Computed values

Q: What does r2SCAN+rVV10 give for monoclinic Y2NiSnSe6 in P21/m, No. 11?
A: The calculated VBM–CBM gap is 0.20 eV.

Q: What does r²SCAN give for LaGaWO6 in P21/c?
A: The calculated VBM–CBM gap is 3.78 eV.